Simulation summary

| formula | symmetry | case | method | remark | result |
|---|---|---|---|---|---|
| MgRuGa | Pmmm | +2.4% biaxial strain in the (100) plane | r²SCAN+rVV10 | - | density of states within about 0.2 eV of the Fermi level 0.664 states/eV per atom; mean Fermi velocity 4.278 10⁵ m/s; energy relative to the unstrained cell 7.491 meV/atom; mean in-plane stress, positive in tension 2.626 GPa |
| In2Al2SbAs3 | P-4m2 | +0.75% uniaxial strain along [001] | MACE-MPA-0 (machine-learned potential) | without LO-TO splitting | highest zone-center phonon 318 cm-1 |
| As₃Au₄Ba₂Ca₂P | Cm, no. 8 | - | HISS | - | calculated band gap 0.00 eV |
| Sr2CdIn3 | Cm | - | PET-OMat-S (machine-learned potential) | - | shear modulus (Hill average) 18.68 GPa; Young's modulus (Hill average) 47.16 GPa; Poisson's ratio (Hill average) 0.263; longitudinal speed of sound in a polycrystal 3.175 km/s; transverse speed of sound in a polycrystal 1.801 km/s; elastic Debye temperature 191.1 K |